Computed values

Compound, Symmetry, System, Functional, Remark, Result
Ca2MgBiAs, "Cmc21, #36", -, DFT-r2SCAN, -, elastic Debye temperature θ_D 268.0 K
ZnMoN2, "P63/mmc, #194", +1.5% biaxial strain in the (10-10) plane, AM05, -, V/N 9.8 Å^3/atom
TlInCl4Br2, "P1, #1", -, DFT (LDA), -, CBM effective mass 0.60 m0
MgHgGe2As4, "I-4, #82", +2.4% uniaxial strain along [001], DFT-PBEsol, without LO-TO splitting, ω_max(Γ) 289 cm-1
K2MgH3F, "Immm, #71", +1% biaxial strain in the (001) plane, r2SCAN+D3(BJ), without LO-TO splitting, ω_max(Γ) 1222 cm-1
KInCl3, R3, +1% biaxial strain in the (0001) plane, DFT-PBEsol, -, V/N 30.9 Å^3/atom
NiTe, "R3m, #160", on the lattice of PdTe, optB88-vdW, -, DOS within ~0.2 eV of E_F 0.758 states/eV per atom
InAl5N4As2, "R3, #146", +0.8% biaxial strain in the (0001) plane, PET-OMAD-S (machine-learned potential), -, V/N 16.0 Å^3/atom
Sr2ZnHg3Al4, Amm2, -, SCAN, -, DOS within ~0.4 eV of E_F 0.319 states/eV per atom
VRuGe, P-6m2, on the lattice of NbRuGe, HSE12s, -, frequency of the lowest Γ-point optical mode (negative values denote imaginary frequencies) 22.98 cm-1
HfAuCu4, F-43m, -, DFT-r2SCAN, -, E_f -0.28 eV atom⁻¹
RbBa2SbO, "P4/mmm, #123", -, DFT-PBEsol, -, E_f -1.49 eV atom⁻¹
BaHBrCl, "Pm, #6", at 2 GPa, HISS+SOC, without LO-TO splitting, ω_max(Γ) 4468 cm-1
ZrWGe2Si2, "P4mm, #99", -, HSE03+SOC, -, DOS within ~0.2 eV of E_F 0.238 states/eV per atom
Ba2AlTaO6, "Fm-3m, #225", on the lattice of Sr2AlTaO6, DFT-HSE06, -, calculated E_g (direct) 5.289 eV
Li2InGaSe2Te2, C2, -, DFT-PBEsol, -, hole effective mass m_h* harmonically averaged over directions 0.373 m0; VRH shear modulus G 13.58 GPa; Hill-averaged Young's modulus 35.60 GPa; Poisson's ratio ν_H in the Hill approximation 0.311; longitudinal sound speed in the polycrystalline material 3.267 km s⁻¹
Li2Sr2PAs, "P-6m2, #187", -, DFT (LDA), -, hole effective mass m_h* harmonically averaged over directions 0.226 m0; VRH shear modulus G 39.77 GPa; Hill-averaged Young's modulus 94.11 GPa; single-crystal elastic constant C11 112.6 GPa; single-crystal elastic constant C12 22.01 GPa
RbCsMgBrCl3, "I4mm, #107", +3% biaxial strain in the (001) plane, WC, -, calculated E_g (direct) 4.553 eV
Cd3PbSTe3, "P3m1, #156", -, HISS+SOC, -, V/N 34.6 Å^3/atom
TaMoN2, P-6, -, PET-OMat-S (machine-learned potential), -, V/N 11.2 Å^3/atom
BSi2As, "I-42d, #122", "+1.5% biaxial strain in the (001) plane, other dimensions held", DFT-r2SCAN, -, strain energy per atom 6.133 meV/atom; average in-plane stress (tensile positive) 3.902 GPa
Zr6RuAlC4, "P-6m2, #187", -, DFT-PBEsol, -, single-crystal elastic constant C33 312.1 GPa; single-crystal elastic constant C44 90.50 GPa; Poisson's ratio ν_H in the Hill approximation 0.242; longitudinal sound speed in the polycrystalline material 6.887 km s⁻¹; transverse acoustic velocity v_T in polycrystalline form 4.019 km s⁻¹; elastic Debye temperature θ_D 538.0 K
K2Na2OSe, "P4mm, #99", +1.6% biaxial strain in the (100) plane, mBEEF, -, calculated bandgap energy 2.43 eV
TaAg2In, "P4mm, #99", -, PET-OMAD-S (machine-learned potential), -, V/N 17.7 Å^3/atom